## Ca2ScNi7P3 (space group No. 119)
DFT (r2SCAN) results
energy width ΔE of the hyperbolic window: 0.04 eV
⟨ε_2^inter⟩ (800–2500 nm): 38

## Y2In3Sn (space group Pmm2)
DFT (r2SCAN) results
energy width ΔE of the hyperbolic window: 0.00 eV
⟨ε_2^inter⟩ (800–2500 nm): 52

## Ba3LaO4 (space group No. 12)
DFT (r2SCAN) results
energy width ΔE of the hyperbolic window: 0.00 eV
⟨ε_2^inter⟩ (800–2500 nm): 0.47

## CaLa4Au5 (space group No. 123)
DFT (r2SCAN) results
energy width ΔE of the hyperbolic window: 0.00 eV
⟨ε_2^inter⟩ (800–2500 nm): 29

## Ca3Au4Ge4 (space group Immm)
DFT (r2SCAN) results
energy width ΔE of the hyperbolic window: 0.00 eV
⟨ε_2^inter⟩ (800–2500 nm): 27

## La3Ta2N6 (space group No. 139)
DFT (r2SCAN) results
energy width ΔE of the hyperbolic window: 0.76 eV
⟨ε_2^inter⟩ (800–2500 nm): 1.5

## Ba2Zn3In4Ga (space group No. 115)
DFT (r2SCAN) results
energy width ΔE of the hyperbolic window: 0.00 eV
⟨ε_2^inter⟩ (800–2500 nm): 24

## WNi6Al (space group No. 123)
DFT (r2SCAN) results
energy width ΔE of the hyperbolic window: 0.00 eV
⟨ε_2^inter⟩ (800–2500 nm): 46

## Ta2V3Ge (space group P63/mmc)
DFT (r2SCAN) results
energy width ΔE of the hyperbolic window: 0.00 eV
⟨ε_2^inter⟩ (800–2500 nm): 43

## Mg3ZrPd4 (space group No. 123)
DFT (r2SCAN) results
energy width ΔE of the hyperbolic window: 0.00 eV
⟨ε_2^inter⟩ (800–2500 nm): 41

## Zr5Al (space group No. 189)
DFT (r2SCAN) results
energy width ΔE of the hyperbolic window: 0.00 eV
⟨ε_2^inter⟩ (800–2500 nm): 55

## Y2NiPdAl4 (space group No. 38)
DFT (r2SCAN) results
energy width ΔE of the hyperbolic window: 0.00 eV
⟨ε_2^inter⟩ (800–2500 nm): 27

## SrMgAu2Zn (space group No. 119)
DFT (r2SCAN) results
energy width ΔE of the hyperbolic window: 0.00 eV
⟨ε_2^inter⟩ (800–2500 nm): 41

## SrMg6In4 (space group No. 187)
DFT (r2SCAN) results
energy width ΔE of the hyperbolic window: 0.00 eV
⟨ε_2^inter⟩ (800–2500 nm): 49

## BaPt2BiSb (space group No. 11)
r2SCAN+rVV10 results
energy width ΔE of the hyperbolic window: 0.00 eV
⟨ε_2^inter⟩ (800–2500 nm): 30

## NiRhBi2 (space group No. 164)
DFT (r2SCAN) results
energy width ΔE of the hyperbolic window: 0.00 eV
⟨ε_2^inter⟩ (800–2500 nm): 42